HISS run on B19 WIr finished: density of states within about 0.2 eV of the Fermi energy = 0.480 states/eV per atom, average Fermi velocity = 6.403 10⁵ m/s
DFT-HSE06 run on LiMgLaPd₂ (space group I4̄m2, #119), +0.8% uniaxial strain along [100] finished: density of states within about 0.2 eV of the Fermi energy = 0.448 states/eV per atom